DFT results

crystal  symmetry  case  theory  remark  formation energy [eV/atom]
Ni$_{2}$Pt$_{3}$Pd$_{2}$  I4mm  -  BLYP  doubtful: it includes the strain energy of another functional's geometry  0.09
Cu$_{3}$SrBaO$_{5}$  C2/m  C2/m atomic arrangement with 80% mixed pairs  r²SCAN-L  doubtful: it includes the strain energy of another functional's geometry  -1.62